{"formula": "FeV2O6", "sg": "C2/m", "case": "at 600 K", "xc": "r2SCAN+U", "κ_lat [W m-1 K-1]": 2.7, "monoisotopic lattice thermal conductivity [W m-1 K-1]": 2.7, "κL at 100 nm grain size [W m-1 K-1]": 2.6, "lattice contribution to the thermal diffusivity [mm²/s]": 0.83, "constant-volume heat capacity [MJ/(m³ K)]": 3.32, "heat-capacity-weighted relative anharmonic linewidth (% of phonon frequency)": 7.0}
{"formula": "KYS2", "sg": "R-3m", "case": "at 300 K", "xc": "r2SCAN+rVV10", "lattice thermal conductivity along the a axis [W m-1 K-1]": 6.9, "LTC along the b-axis [W m-1 K-1]": 6.9, "LTC along the c-axis [W m-1 K-1]": 3.5}
{"formula": "NaLiS", "sg": "P4/nmm", "case": "at 600 K", "xc": "DFT (r2SCAN)", "lattice thermal conductivity along the a axis [W m-1 K-1]": 2.1, "LTC along the b-axis [W m-1 K-1]": 2.1, "LTC along the c-axis [W m-1 K-1]": 1.7}
{"formula": "magnesium indium selenide", "sg": "R-3m", "case": "at 300 K", "xc": "r2SCAN+rVV10", "lattice thermal conductivity along the a axis [W m-1 K-1]": 8.9, "LTC along the b-axis [W m-1 K-1]": 8.9, "LTC along the c-axis [W m-1 K-1]": 1.4}
{"formula": "Sr2InGaS5", "sg": "Cmc21", "case": "at 300 K", "xc": "DFT (r2SCAN)", "lattice thermal conductivity along the a axis [W m-1 K-1]": 2.0, "LTC along the b-axis [W m-1 K-1]": 0.80, "LTC along the c-axis [W m-1 K-1]": 1.1}
{"formula": "Sr2PdF6", "sg": "Cmce", "case": "at 300 K", "xc": "DFT (r2SCAN)", "κ_lat [W m-1 K-1]": 3.4, "monoisotopic lattice thermal conductivity [W m-1 K-1]": 3.4, "κL at 100 nm grain size [W m-1 K-1]": 2.4, "lattice contribution to the thermal diffusivity [mm²/s]": 1.4, "constant-volume heat capacity [MJ/(m³ K)]": 2.35, "heat-capacity-weighted relative anharmonic linewidth (% of phonon frequency)": 3.7}
{"formula": "α-copper indium diselenide", "case": "at 300 K", "xc": "DFT (r2SCAN)", "lattice thermal conductivity along the a axis [W m-1 K-1]": 7.6, "LTC along the b-axis [W m-1 K-1]": 7.6, "LTC along the c-axis [W m-1 K-1]": 7.9, "experiment": "thermal conductivity = 3.7 W/(m K) (298 K)"}
{"formula": "Bi2OSe2", "sg": "P4/nmm", "case": "at 300 K", "xc": "r2SCAN+rVV10", "κ_lat [W m-1 K-1]": 1.9, "monoisotopic lattice thermal conductivity [W m-1 K-1]": 1.9, "κL at 100 nm grain size [W m-1 K-1]": 1.6, "lattice contribution to the thermal diffusivity [mm²/s]": 1.1, "constant-volume heat capacity [MJ/(m³ K)]": 1.64, "heat-capacity-weighted relative anharmonic linewidth (% of phonon frequency)": 5.7}
{"formula": "SrCa2O3", "sg": "P-3m1", "case": "at 300 K", "xc": "DFT (r2SCAN)", "lattice thermal conductivity along the a axis [W m-1 K-1]": 9.5, "LTC along the b-axis [W m-1 K-1]": 9.5, "LTC along the c-axis [W m-1 K-1]": 8.2}
{"formula": "Ba3Co2RuO9", "sg": "Cm", "case": "at 300 K", "xc": "r2SCAN+U", "κ_lat [W m-1 K-1]": 4.1, "monoisotopic lattice thermal conductivity [W m-1 K-1]": 4.1, "κL at 100 nm grain size [W m-1 K-1]": 3.0, "lattice contribution to the thermal diffusivity [mm²/s]": 1.7, "constant-volume heat capacity [MJ/(m³ K)]": 2.50, "heat-capacity-weighted relative anharmonic linewidth (% of phonon frequency)": 2.0}
{"formula": "FeAuO4", "sg": "I41md", "case": "at 600 K", "xc": "r2SCAN+U", "lattice thermal conductivity along the a axis [W m-1 K-1]": 6.3, "LTC along the b-axis [W m-1 K-1]": 6.3, "LTC along the c-axis [W m-1 K-1]": 7.2}
{"formula": "Sr6BiFe(BO3)6", "sg": "R-3", "case": "at 300 K", "xc": "r2SCAN+U", "κ_lat [W m-1 K-1]": 1.4, "monoisotopic lattice thermal conductivity [W m-1 K-1]": 1.4, "κL at 100 nm grain size [W m-1 K-1]": 1.2, "lattice contribution to the thermal diffusivity [mm²/s]": 0.61, "constant-volume heat capacity [MJ/(m³ K)]": 2.28, "heat-capacity-weighted relative anharmonic linewidth (% of phonon frequency)": 4.0}